Computed values

Formula, Space group, Theory, Remark, Result
CaCu9Sn4, I4/mcm, r2SCAN, -, stiffness coefficient c11 159 GPa; stiffness coefficient c12 101 GPa; stiffness coefficient c13 59.3 GPa; stiffness coefficient c33 191 GPa; stiffness coefficient c44 49.2 GPa; stiffness coefficient c66 58.8 GPa
GeS₃Sc₆, "P2₁/m, #11", r2SCAN, -, stiffness coefficient c44 56.5 GPa; stiffness coefficient c55 32.9 GPa; stiffness coefficient c66 65.1 GPa; stiffness coefficient c15 2.9 GPa; stiffness coefficient c25 5.1 GPa; stiffness coefficient c35 -7.8 GPa
Ag₂Ca₂La, "P4/mbm, #127", r2SCAN, -, stiffness coefficient c11 60.8 GPa; stiffness coefficient c12 34.0 GPa; stiffness coefficient c13 28.8 GPa; stiffness coefficient c33 45.1 GPa; stiffness coefficient c44 20.4 GPa; stiffness coefficient c66 18.1 GPa
As₄Sn₂Sr₃, "P2₁/c, #14", r2SCAN+rVV10, -, stiffness coefficient c11 77.3 GPa; stiffness coefficient c12 23.8 GPa; stiffness coefficient c13 28.9 GPa; stiffness coefficient c22 79.5 GPa; stiffness coefficient c23 31.5 GPa; stiffness coefficient c33 74.7 GPa
LaMnN₃, "P-1, #2", r2SCAN, -, stiffness coefficient c24 -8.7 GPa; stiffness coefficient c25 1.7 GPa; stiffness coefficient c26 -29.6 GPa; stiffness coefficient c34 -6.9 GPa; stiffness coefficient c35 -17.8 GPa; stiffness coefficient c36 -4.2 GPa
Y3Pt2Ga4, C2/m, r2SCAN, -, stiffness coefficient c11 163 GPa; stiffness coefficient c12 86.9 GPa; stiffness coefficient c13 53.3 GPa; stiffness coefficient c22 187 GPa; stiffness coefficient c23 69.4 GPa; stiffness coefficient c33 155 GPa
C₅H₆N₂O₄, "P-1, #2", r2SCAN+rVV10, -, stiffness coefficient c45 1.5 GPa; stiffness coefficient c46 1.5 GPa; stiffness coefficient c56 -2.9 GPa
B₄HoV, "Pbam, #55", r2SCAN, -, stiffness coefficient c11 514 GPa; stiffness coefficient c12 77.2 GPa; stiffness coefficient c13 102 GPa; stiffness coefficient c22 514 GPa; stiffness coefficient c23 111 GPa; stiffness coefficient c33 377 GPa
Ca₃Ru₂Zn₉, "Immm, #71", r2SCAN, -, stiffness coefficient c11 136 GPa; stiffness coefficient c12 45.8 GPa; stiffness coefficient c13 55.0 GPa; stiffness coefficient c22 106 GPa; stiffness coefficient c23 38.7 GPa; stiffness coefficient c33 85.8 GPa
GaTi₂, "P6₃/mmc, #194", r2SCAN, -, stiffness coefficient c11 230 GPa; stiffness coefficient c12 102 GPa; stiffness coefficient c13 50.3 GPa; stiffness coefficient c33 214 GPa; stiffness coefficient c44 69.6 GPa
As₃H₅O₁₀, "P-1, #2", r2SCAN+rVV10, -, stiffness coefficient c24 -10.3 GPa; stiffness coefficient c25 -6.3 GPa; stiffness coefficient c26 -1.8 GPa; stiffness coefficient c34 2.0 GPa; stiffness coefficient c35 -19.4 GPa; stiffness coefficient c36 -4.4 GPa
MgGa2As2, R-3m, r2SCAN, -, stiffness coefficient c11 129 GPa; stiffness coefficient c12 38.2 GPa; stiffness coefficient c13 33.2 GPa; stiffness coefficient c33 126 GPa; stiffness coefficient c44 30.8 GPa; stiffness coefficient c14 4.2 GPa
Y3Cu4Si4, Immm, r2SCAN, -, stiffness coefficient c44 70.9 GPa; stiffness coefficient c55 82.0 GPa; stiffness coefficient c66 98.9 GPa
Lu2Hf2O7, C2/m, r2SCAN, -, stiffness coefficient c46 19.2 GPa
Ag₄Ca₂GaZn₃, "P-4m2, #115", r2SCAN, -, stiffness coefficient c11 65.4 GPa; stiffness coefficient c12 60.6 GPa; stiffness coefficient c13 63.8 GPa; stiffness coefficient c33 92.0 GPa; stiffness coefficient c44 19.7 GPa; stiffness coefficient c66 20.3 GPa
Sr2Ga7Al, P-4m2, r2SCAN, -, stiffness coefficient c11 92.2 GPa; stiffness coefficient c12 46.7 GPa; stiffness coefficient c13 30.9 GPa; stiffness coefficient c33 128 GPa; stiffness coefficient c44 30.9 GPa; stiffness coefficient c66 35.6 GPa
HfIrGe, Pnma, r2SCAN, -, stiffness coefficient c11 311 GPa; stiffness coefficient c12 148 GPa; stiffness coefficient c13 145 GPa; stiffness coefficient c22 315 GPa; stiffness coefficient c23 170 GPa; stiffness coefficient c33 353 GPa
C10H8CdCl2I2N2, P21/c, r2SCAN+rVV10, -, stiffness coefficient c46 -6.0 GPa
V(C4O4)F·2H2O, P21/c, r2SCAN+U+rVV10, -, stiffness coefficient c44 16.4 GPa; stiffness coefficient c55 25.8 GPa; stiffness coefficient c66 19.6 GPa; stiffness coefficient c15 6.0 GPa; stiffness coefficient c25 4.7 GPa; stiffness coefficient c35 53.1 GPa
BiMg₆Sb, "Amm2, #38", r2SCAN+rVV10, elastically unstable, stiffness coefficient c44 -2.1 GPa; stiffness coefficient c55 18.4 GPa; stiffness coefficient c66 8.0 GPa
Au₃BiO₆, "C2/m, #12", r2SCAN, -, stiffness coefficient c46 29.4 GPa
LaAuGa, P-6m2, r2SCAN, -, stiffness coefficient c11 156 GPa; stiffness coefficient c12 69.3 GPa; stiffness coefficient c13 52.5 GPa; stiffness coefficient c33 88.9 GPa; stiffness coefficient c44 26.6 GPa
BaBiO₆SbSr, "P-1, #2", r2SCAN, -, stiffness coefficient c44 52.8 GPa; stiffness coefficient c55 50.0 GPa; stiffness coefficient c66 68.5 GPa; stiffness coefficient c14 -3.8 GPa; stiffness coefficient c15 -0.4 GPa; stiffness coefficient c16 2.9 GPa
AlH₃, "Pnnm, #58", r2SCAN, -, stiffness coefficient c11 97.2 GPa; stiffness coefficient c12 37.3 GPa; stiffness coefficient c13 9.1 GPa; stiffness coefficient c22 87.8 GPa; stiffness coefficient c23 9.8 GPa; stiffness coefficient c33 126 GPa